1. isolated Ir adatom on Au(111) under 1.5% biaxial compressive strain: transition-state theory on PBEsol with r2SCAN+rVV10's prefactor (remark: not checked against measurements; functionals disagree on its spin; only a scale, as the barrier is under 3 kT) rate per path of hopping in the easiest direction (400 °C) 1.9e+11 s⁻¹
2. gold adatom on aluminum (100): transition-state theory on PBEsol with r2SCAN+rVV10's prefactor (remark: the same calculation in r2SCAN+rVV10 missed its lab check on barriers) rate per path of hopping in the easiest direction (25 °C) 4.3e-06 s⁻¹, rate per path of hopping in the easiest direction (100 °C) 0.017 s⁻¹, rate per path of hopping in the easiest direction (250 °C) 200 s⁻¹, rate per path of hopping in the easiest direction (400 °C) 37000 s⁻¹
3. a single Al adatom on Pt(111) under 3% of biaxial compression: transition-state theory on PBEsol (remark: not checked against measurements; probably depends on the cell's size; the prefactor is assumed, and may be tenfold off) rate per path of hopping in the easiest direction (25 °C) 2.7e+09 s⁻¹, rate per path of hopping in the easiest direction (100 °C) 1.6e+10 s⁻¹, rate per path of hopping in the easiest direction (250 °C) 1.3e+11 s⁻¹, rate per path of hopping in the easiest direction (400 °C) 4.5e+11 s⁻¹
4. bismuth adatom on copper (110): transition-state theory on PBEsol with r2SCAN+rVV10's prefactor (remark: the same calculation in r2SCAN+rVV10 missed its lab check on barriers) rate per path of hopping in the easiest direction (25 °C) 1.9e+07 s⁻¹, rate per path of hopping in the easiest direction (100 °C) 1.8e+08 s⁻¹, rate per path of hopping in the easiest direction (250 °C) 2.3e+09 s⁻¹, rate per path of hopping in the easiest direction (400 °C) 9.2e+09 s⁻¹